Calculated properties

| Compound | Case | Theory | Remark | Result |
|---|---|---|---|---|
| a shorted capacitor of tetragonal (P4mm) BaTiO3 (001) between Pt(001) electrodes | 17 cation planes thick, ending in BaO, fcc Pt strained to fit the film, abrupt single-domain model, with La in place of all the outermost cations at its top interface, polarized away from the top interface | PBEsol on r2SCAN+rVV10 geometries | the same calculation in HSE06 missed its lab check | electron Schottky barrier height with polarization pointing away from the interface 0.86 eV; n-type Schottky barrier with polarisation pointing towards the interface 1.02 eV; Schottky barrier for holes ΦBp (P away from the contact) 0.97 eV; EF − EV at the interface that the polarisation points towards 0.81 eV |
| the gas-phase ion-pair formation e⁻ + Ge(NMe2)4 → Ge(NMe2)3⁻ + NMe2⁺ (rearranged) + e⁻ | - | r2SCAN-D4//ωB97X-D3(BJ) | not checked against measurements | thermodynamic threshold (T = 0 K) 6.97 eV |